When adsorbed atomic Cl on the (111) surface of cubic Co (cobalt) (space group Fm-3m, #225) (unreconstructed, with the B step (close-packed, with a triangular microfacet), on the vicinal (332) surface with terraces 11.3 Å wide, one Cl per 7.3 Å of step, with Cl in the terrace's middle, in an hcp hollow, bonded to 3 Co of the terrace) is calculated with DFT (PBEsol) (remark: converged only to about 0.04 eV), the WF shift vs. the pristine surface is -0.11 eV.
We ran DFT (PBEsol) on the solute In on the (110) surface of cubic W (tungsten) (space group Im-3m, #229) (unreconstructed, with the step along [1-11], on the vicinal (5 4 -1) surface with terraces 11.6 Å wide, one In per 8.2 Å of step, with In as an adatom on the terrace) (remark: converged only to about 0.04 eV) and found that its WF shift vs. the pristine surface is -0.23 eV.